- Ti2WSn [Cmcm]: MACE-MPA-0 (machine-learned potential) mean atomic volume 17 A^3/atom
- SrHOBr [P6_3mc]: r²SCAN a 4.195 Å, c 10.59 Å, D_calc 3.797 g/cm3, mean nearest-neighbour distance 1.842 Å
- Ag12Sn3Sb [Fmm2]: PBEsol formation energy from the elements 0.0 eV atom⁻¹
- CdMnSe2 [Cm], +1.6% biaxial strain in the (001) plane: r²SCAN mean atomic volume 28 A^3/atom
- Ti2Pd3NiGe3 [Amm2], +3% biaxial strain in the (001) plane, other dimensions held: r²SCAN calculated electronic band gap 0.0 eV
- Na2AgAuTe2 [P-6m2]: v2-sregTM calculated electronic band gap 0.0 eV
- Sc2CrAuC [Cmmm], spins up-up-down: PBEsol (remark: doubtful) net magnetization 0.1 Bohr magnetons per atom
- K2NaLiPbO4 [Cm]: MS2 (remark: doubtful: it includes the strain energy of another functional's geometry) formation energy from the elements -1.4 eV atom⁻¹
- Mn2GeAl [P4/mmm]: LDA N(E) within ~0.2 eV of EF 1.035 states/eV per atom, mean Fermi speed 2.303 10⁵ m/s, spin polarization ratio near the Fermi energy -79.26 %, maximum local spin moment 1.434 μ_B
- Pd6AgAl2 [Fmmm]: r²SCAN N(E) within ~0.2 eV of EF 0.328 states/eV per atom
- Au5Al3 [P4/mmm]: PBEsol+D3 (remark: doubtful: it includes the strain energy of another functional's geometry) formation energy from the elements -0.4 eV atom⁻¹
- NbW2Al [P4/mmm], P4/mmm order with 67% unlike pairs: PBEsol+DMFT largest screened d-shell local moment in the paramagnetic phase 0.000 μ_B, instantaneous d-shell moment (maximum over sites) 1.665 μ_B, QP mass enhancement 1.010